Simulation summary

An O atom (bonded to H and C, and to Hf of the surface; donating an H bond to O) of intact adsorbed EtOH on hydroxylated m-HfO2(001) slab with 7.6 bridge-bonded OH per nm² of surface (coverage 0.95 per nm²) was studied in HSE06 ΔSCF on r2SCAN+rVV10 geometries (remark: its lab check passed, but had no case like this), where its O 1s BE (vs. E_vac of the adsorbate-free surface, one-point calibration to experiment) equals 538.55 eV and its ΔBE(O 1s) vs. the substrate peak equals 3.24 eV.